{"formula": "CH3OH* → CH3O* + H* on Ir(111) precovered with 2.9 CH2CHCH2/nm²", "case": "supercell area of 1.03 nm²", "xc": "rev-vdW-DF2", "length of the breaking O-H bond in the transition state [Å]": 1.42, "imaginary frequency of the transition state (magnitude, rigid slab) [cm⁻¹]": 967, "net Bader charge on the adsorbate in the activated complex [e]": -0.24, "ZPE(TS) − ZPE(reactant state) [eV]": -0.18}